Computed values

Q: What does PBEsol ΔSCF on r2SCAN+rVV10 geometries give for a surface O atom (bonded to H and Si, and to Al of the adsorbate; level with the adsorbate-free surface's top heavy atom) beside the adsorbed product of the step O-AlCl2* + H2O → O-AlCl(OH)* + HCl (earlier: AlCl3 monomer binds at O-H and loses Cl as HCl) on (101) surface of α-cristobalite SiO₂ with a single-silanol density of 4.9 nm⁻² (coverage = 0.61/nm2) (remark: its lab check passed, but had no case like this; the product may have lower forms)?
A: The O 1s binding energy (referenced to the vacuum level of the adsorbate-free surface, calibrated to one measured line) is 540.21 eV and the O 1s core-level shift with respect to the substrate line is 2.27 eV.

Q: What does r2SCAN ΔSCF on r2SCAN+rVV10 geometries give for a surface O atom (bonded to 3 Ru, and to Hf of the adsorbate; 0.2 Å above the adsorbate-free surface's top heavy atom) beside reacted HfCp2Me2 (split into C11H13Hf (on O) and CH3 (on Ru)) on O-precovered Ru(0001) (0.25 ML, hcp sites, 2×2) (coverage = 0.99/nm2) (remark: its lab check passed, but had no case like this; other products may be lower)?
A: The O 1s core-level binding energy relative to E_F (calibrated against one experimental peak) is 530.63 eV.

Q: What does HSE06 ΔSCF on r2SCAN+rVV10 geometries give for an O atom (in a molecule with no bond to the surface; bonded to C; accepting 2 H bonds from O) of intact adsorbed acetic acid on hydroxylated α-Al₂O₃(0001) (15.3 bridging OH/nm²) (coverage = 0.73/nm2)?
A: The O 1s binding energy (referenced to the vacuum level of the adsorbate-free surface, calibrated to one measured line) is 536.61 eV and the O 1s core-level shift with respect to the substrate line is 2.45 eV.

Q: What does RPBE ΔSCF on r2SCAN+rVV10 geometries give for a surface O atom (bonded to 3 Mo, and to Ga of the adsorbate; 0.2 Å above the adsorbate-free surface's top heavy atom; one of 2 alike) beside reacted GaEt3 (split into C4H10Ga (on O) and C2H5 (on Mo)) on half-monolayer (2×1) phase of O in triply coordinated sites on Mo(110) (coverage = 0.89/nm2) (remark: its lab check passed, but had no case like this; other products may be lower)?
A: The O 1s core-level binding energy relative to E_F (calibrated against one experimental peak) is 530.66 eV.

Task: estimate the RPBE ΔSCF on r2SCAN+rVV10 geometries result for an O atom (in OH; bonded to H, and to Ir of the surface) of reacted EtCOOH (split into C3H5O (on Ir and O) and OH (on Ir)) on (111) surface of iridium with 25% of its fcc hollows occupied by oxygen in a 2×2 superstructure (coverage = 0.98/nm2) (remark: its lab check passed, but had no case like this; other products may be lower).
Answer: O 1s core-level binding energy relative to E_F (calibrated against one experimental peak) 529.69 eV

Task: estimate the PBEsol ΔSCF on r2SCAN+rVV10 geometries result for a surface O atom (bonded to Hf, and to Mo of the adsorbate; 0.8 Å below the adsorbate-free surface's top heavy atom) beside intact adsorbed MoF6 on non-crystalline HfO₂ carrying 6.7 OH per nm² of surface (coverage = 0.84/nm2) (remark: its lab check passed, but had no case like this; one small patch, and a learned potential made the glass; partly dissociated, with a bond stretched by over 18%; a bond of the surface opens; less sure, as electrons probably drifted into a level that the hole pulls down).
Answer: O 1s binding energy (referenced to the vacuum level of the adsorbate-free surface, calibrated to one measured line) 536.15 eV and O 1s core-level shift with respect to the substrate line 1.64 eV

Task: estimate the RPBE ΔSCF on r2SCAN+rVV10 geometries result for an O atom (bonded to C; 6.2 Å above the adsorbate-free surface's top heavy atom) of intact adsorbed Mo(CO)6 on bare TiN (100) substrate (coverage = 0.86/nm2) (remark: its lab check passed, but had no case like this; a charge-transfer final state, so the main line may lie higher).
Answer: O 1s core-level binding energy relative to E_F (calibrated against one experimental peak) 533.12 eV

Q: What does r2SCAN ΔSCF on r2SCAN+rVV10 geometries give for an O atom (bonded to 2 Si of the surface) of reacted N2O (split into N2 (with no bond to the surface) and O (on Si)) on H-covered Si(100)-p(2×1) with all dimers doubly occupied (one H per dimer Si) (coverage = 0.85/nm2) (remark: other products may be lower)?
A: The O 1s binding energy (referenced to the vacuum level of the adsorbate-free surface, calibrated to one measured line) is 535.99 eV.